Computed values

With DFT-PBEsol, we obtain for VGa [Cmcm, orthorhombic] (under biaxial strain of +1.5% in the (001) plane) (remark: without LO-TO splitting) a highest phonon wavenumber at q = 0 (without LO–TO splitting) of 308 cm⁻¹.
With DFT-r2SCAN, we obtain for HfTiCN [R3m, rhombohedral] (constrained to the VTiCN lattice) a ρ$_{ab}$ (phonon-limited, 300 K) of 7.390 μΩ-cm, a phonon-limited electrical resistivity ρ$_c$ at 300 K of 7.017 μΩ-cm, an electron-phonon coupling constant λ of 0.387 and an electronic MFP λ$_e$ (T = 300 K) of 12.76 nm.
With TM, we obtain for Sn$_2$GeSi$_5$ [P$\bar{4}$2m, tetragonal] an average volume per atom of 23.4 Å³ per atom.
With DFT (LDA), we obtain for Al$_4$AsSb$_3$ [I$\bar{4}$2m, tetragonal] (remark: without LO-TO splitting) a highest phonon wavenumber at q = 0 (without LO–TO splitting) of 357 cm⁻¹.
With DFT-r2SCAN, we obtain for TlAlMo$_2$O$_8$ [P$\bar{3}$m1, trigonal] a static relative permittivity of 9.3.
With DFT-PBEsol, we obtain for RhPdZnAl [P4mm, tetragonal] (external pressure of 6 GPa) (remark: without LO-TO splitting) a highest phonon wavenumber at q = 0 (without LO–TO splitting) of 348 cm⁻¹.
Calculations on AuAlTe$_2$ [I$\bar{4}$2d, tetragonal] with r2SCAN+SOC yield a calculated VBM–CBM gap of 0.59 eV.
Calculations on BaCa$_4$Cd [P4/mmm, tetragonal] (under biaxial strain of +1.5% in the (001) plane) with DFT-HSE06 yield an average volume per atom of 42.4 Å³ per atom.
With DD-r2SCANH, we obtain for Mg$_3$CdZn$_4$Te$_8$ [P3m1, trigonal] a calculated min. direct gap of 2.367 eV.
With DFT-HSE06, we obtain for LiCdInSe$_3$ [Cm, monoclinic] (under biaxial strain of +2.4% in the (001) plane) a calculated min. direct gap of 1.945 eV.
Calculations on MgCu$_2$Ga [P4/mmm, tetragonal] with SOGGA yield an incompressibility of 102 GPa.
Calculations on ZnO [P6$_3$mc, hexagonal] with DFT-PBEsol yield an average volume per atom of 11.8 Å³ per atom.
With MACE-MPA-0 (machine-learned potential), we obtain for tetragonal VIr (+1.8% shear deformation between [110] and [001]) (remark: without LO-TO splitting) a highest phonon wavenumber at q = 0 (without LO–TO splitting) of 219 cm⁻¹.
Calculations on MgZnS$_2$ [I$\bar{4}$2d, tetragonal] (external pressure of 4 GPa) with DFT-PBEsol yield a lowest q = 0 optical phonon frequency ν$_{opt}$ (minus sign if imaginary) of 89.07 cm⁻¹, an average high-frequency dielectric constant of 5.024, a long-wavelength refractive index n$_∞$ averaged over polarisation directions of 2.241 and a birefringence (n$_e$ − n$_o$) of 0.017.
With DFT-PBEsol, we obtain for Ga4PAs3 [I-42m] (remark: without LO-TO splitting) a highest phonon wavenumber at q = 0 (without LO–TO splitting) of 346 cm⁻¹.
With DFT (LDA), we obtain for ZrSe$_2$Br$_2$ [C2/m, monoclinic] (under biaxial strain of -1.2% in the (001) plane) a calculated min. direct gap of 1.118 eV.